compound, system, theory, remark, result
α-cristobalite SiO2(101) at a single-silanol coverage of 4.9 groups/nm², "etch step (*O)3ZrF + HCl(g) → (*O)2ZrClF···*OH (HCl adding across the Zr-O back bond; Zr in place of the reacting Si atom), A_cell = 1.63 nm²", r2SCAN+rVV10, "this method missed its lab check on barriers; a lower adsorbed state, with the proton already passed, may exist", ΔE‡ relative to the adsorbed reactants 0.22 eV
bare Ru(0001), "reaction phenol → C6H5O* + H* (by C-H scission), 1.01 nm² cell", r2SCAN+rVV10, this method missed its lab check on barriers, transition-state energy relative to the adsorbed state 0.87 eV; apparent activation energy relative to the separated reactants -2.06 eV
"Si(100)-(2×1) with one OH and one H on each dimer, all OH on the same side of the dimer row", "etch step (*Si)2(*SiH)Si(OH) + H2O(g) + H2O(g) → (*Si)(*SiH)Si(OH)2 + *SiH + H2O(g) (H2O breaking the Si-Si back bond, with a second H2O as the proton's relay), 1.18 nm² slab cell", ωB97M-V//r2SCAN+rVV10 with a CCSD(T) cluster correction, r2SCAN+rVV10 missed its lab check on barriers; a higher saddle may lie on the way, "intrinsic barrier from the adsorbed state 1.93 eV; ETS relative to the separated reactants 0.73 eV; barrier for the reverse step, starting from the adsorbed products 1.65 eV"
"hydroxylated monoclinic HfO2(-111), with 2.3 terminal OH and 2.3 bridging OH per nm²", "reaction (O)2Hf(C5H5)(NMe2)* + H2O → (O)2Hf(C5H5)(OH)* + HNMe2 (co-reactant's ligand exchange; following O-H* + HfCp(NMe2)3 → O-Hf(C5H5)(NMe2)2* + HNMe2 and then O-H* + O-Hf(C5H5)(NMe2)2* → (O)2Hf(C5H5)(NMe2)* + HNMe2; the grafted Hf is bonded to three O of the surface), 1.31 nm² cell", r2SCAN+rVV10, this method missed its lab check on barriers; the barrier may be largely the molecule's release from another site, "forward reaction barrier from the adsorbed state 0.87 eV; TS energy vs. separated reactants -0.42 eV; ΔE‡_rev (adsorbed products) 1.45 eV; overall barrier height, largest energy difference between any state and a later, higher one, counting desorption 1.29 eV"